Within r2SCAN+U, MgAs2O6 (P-31m) is found to have a crystal density of 5.00 g/cm^3.

Ti<sub>5</sub>Si<sub>4</sub> (No. 62) was studied in PBEsol+DMFT at 600 K with a fixed double counting, where its magnetic-ion character at the poorer band edge in DMFT, set to 0 if gapless or if a wide band determines the gap equals 0.00 %.

AuSb<sub>4</sub>P<sub>5</sub> (No. 1) was studied in r2SCAN+rVV10, where its magnetization M equals 0.00 μB/atom.

TiNb<sub>2</sub>O<sub>4</sub> (No. 166) was studied in r2SCAN+U, where its mean atomic volume equals 13.5 Å^3/atom.